First-principles data

When holmium nickel phosphide (HoNi4P2) (P42/mnm, #136) is calculated with r2SCAN, the u_rms,∥c(Ho, 298 K) is 0.062 Å, the u_rms of Ho perpendicular to c at 298 K is 0.064 Å, the u_rms,∥c(Ni, 298 K) is 0.072 Å, the u_rms of Ni perpendicular to c at 298 K is 0.073 Å, the u_rms,∥c(P, 298 K) is 0.061 Å and the u_rms of P perpendicular to c at 298 K is 0.068 Å.
We ran r²SCAN+rVV10 on hexagonal GST (P-3m1, #164) and found that its u_rms,∥c(Ge, 298 K) is 0.148 Å, its u_rms of Ge perpendicular to c at 298 K is 0.124 Å, its u_rms,∥c(Sb, 298 K) is 0.156 Å, its u_rms of Sb perpendicular to c at 298 K is 0.106 Å, its u_rms,∥c(Te, 298 K) is 0.136 Å and its u_rms of Te perpendicular to c at 298 K is 0.102 Å.
When CsZn4(BO3)3 (P2/c) is calculated with r2SCAN, the rms displacement u_rms of Cs along [100] at T = 298 K is 0.135 Å, the b-axis RMS displacement of Cs at 298 K is 0.137 Å, the u_rms,∥c(Cs, 298 K) is 0.113 Å, the rms displacement u_rms of Zn along [100] at T = 298 K is 0.102 Å, the b-axis RMS displacement of Zn at 298 K is 0.086 Å and the u_rms,∥c(Zn, 298 K) is 0.101 Å.
We ran r²SCAN+rVV10 on cesium silver thorium selenide (Cs2Ag2ThSe4) (C2/m, #12) and found that its rms displacement u_rms of Cs along [100] at T = 298 K is 0.137 Å, its b-axis RMS displacement of Cs at 298 K is 0.144 Å, its u_rms,∥c(Cs, 298 K) is 0.130 Å, its rms displacement u_rms of Ag along [100] at T = 298 K is 0.131 Å, its b-axis RMS displacement of Ag at 298 K is 0.139 Å and its u_rms,∥c(Ag, 298 K) is 0.152 Å.
We ran r2SCAN on IrZnSbO6 (P42nm, #102) and found that its u_rms,∥c(O, 298 K) is 0.063 Å and its u_rms of O perpendicular to c at 298 K is 0.077 Å.
When Al2MgSiN4 (I-42m, #121) is calculated with r2SCAN, the u_rms,∥c(N, 298 K) is 0.061 Å and the u_rms of N perpendicular to c at 298 K is 0.059 Å.
When MgCrF4 (C2/c) is calculated with r²SCAN+U, the rms displacement u_rms of Mg along [100] at T = 298 K is 0.079 Å, the b-axis RMS displacement of Mg at 298 K is 0.105 Å, the u_rms,∥c(Mg, 298 K) is 0.080 Å, the rms displacement u_rms of Cr along [100] at T = 298 K is 0.081 Å, the b-axis RMS displacement of Cr at 298 K is 0.113 Å and the u_rms,∥c(Cr, 298 K) is 0.084 Å.
When gadolinium vanadate (P4/nbm, #125) is calculated with r2SCAN, the u_rms,∥c(Gd, 298 K) is 0.070 Å, the u_rms of Gd perpendicular to c at 298 K is 0.066 Å, the u_rms,∥c(V, 298 K) is 0.056 Å, the u_rms of V perpendicular to c at 298 K is 0.074 Å, the u_rms,∥c(O, 298 K) is 0.084 Å and the u_rms of O perpendicular to c at 298 K is 0.085 Å.
We ran r2SCAN on RbGd2CuS4 (Cmcm) and found that its rms displacement u_rms of Rb along [100] at T = 298 K is 0.110 Å, its b-axis RMS displacement of Rb at 298 K is 0.107 Å, its u_rms,∥c(Rb, 298 K) is 0.140 Å, its rms displacement u_rms of Gd along [100] at T = 298 K is 0.080 Å, its b-axis RMS displacement of Gd at 298 K is 0.088 Å and its u_rms,∥c(Gd, 298 K) is 0.086 Å.
When Ba7IrB6O18 (R-3, #148) is calculated with r2SCAN, the u_rms,∥c(O, 298 K) is 0.099 Å and the u_rms of O perpendicular to c at 298 K is 0.108 Å.
When NiBiLaBaO6 (P1, #1) is calculated with r²SCAN+U, the rms displacement u_rms of O along [100] at T = 298 K is 0.095 Å, the b-axis RMS displacement of O at 298 K is 0.096 Å and the u_rms,∥c(O, 298 K) is 0.094 Å.
We ran r2SCAN on ordered FeSe0.5S1.5 (Pm, #6) and found that its rms displacement u_rms of S along [100] at T = 298 K is 0.059 Å, its b-axis RMS displacement of S at 298 K is 0.059 Å and its u_rms,∥c(S, 298 K) is 0.056 Å.